A substitutional Re impurity at the In site (ReIn) in AlInP2 (P-4m2) was studied in DD-RSH-CAM (remark: a charge may not be stable), where its most positive thermodynamically stable charge state equals 2 e. Within LAK ΔSCF on r2SCAN geometries, a Zn atom (with a share of the trapped electrons; neighbours O at 1.99, 2.15 and 2.15 Å; nearest metal Zn at 2.42 Å; 1.63 Å from the defect) at an O vacancy (charge 0; the missing O was bonded to 1 Ga and 2 Zn; nearest metals Zn at 1.6 Å, Zn at 1.6 Å, Ga at 2.4 Å, Zn at 2.7 Å and Zn at 2.8 Å) in amorphous Ga-Zn mixed oxide with a molar Ga-to-Zn ratio of 1:5 (remark: not checked against measurements; a learned potential made the glass) is found to have a zinc 2p core-level binding energy minus its mean value in the film without defects of -0.16 eV. Within r2SCAN+rVV10, the ligand transfer F* + In(CH3)3 → CH3* + InF(CH3)2, which hands CH3 to a top Al atom (originally bonded to 5 F) on alpha-AlF3 (01-12), 5-fold coordinated site (1.92 nm² surface cell) is found to have an interatomic C-Al distance in the activated complex (bond made by the reaction) of 1.98 Å, an interatomic In-F distance in the activated complex (bond made by the reaction) of 2.59 Å, an In-C separation at the saddle point (bond broken in the reaction) of 2.83 Å and a lower limit of the imaginary vibrational frequency at the transition state of 24 cm⁻¹. Within harmonic transition-state theory on r2SCAN+rVV10//rev-vdW-DF2, surface decomposition of CH3NCH2* to CH3NCH* + H* on the Si termination of Mo5Si3(110) (remark: the same calculation in rev-vdW-DF2 missed its lab check on barriers; the barrier may be too low, as DFT didn't follow the whole path) is found to have a 200 °C forward rate constant, log10(k/s⁻¹) of 2.4, a 300 °C forward rate constant, log10(k/s⁻¹) of 4.5, a 400 °C forward rate constant, log10(k/s⁻¹) of 6.0, a log10 of the reverse reaction rate per site in s⁻¹ at unit coverages and 300 °C of 4.4 and a log₁₀ of the surface reaction probability per collision from the gas phase at 300 °C of 0.0.